The vacancy-type Frank partial dislocation in zinc telluride in #216 (b = 1/3⟨111⟩, ξ = ⟨110⟩, SF plane (111), best core geometry from the search, dipole configuration under periodic boundary conditions, core spacing 20 Å) was studied in DFT (r2SCAN) (remark: not checked against measurements), where its smallest Zn-Te bond distance at the Zn core equals 2.55 angstrom, its longest Zn–Te bond length in the Zn dislocation core equals 2.90 angstrom, its d_min(Zn-Zn) at the Zn core equals 2.50 angstrom and its d_max(Zn–Zn) at the Zn core equals 2.53 angstrom.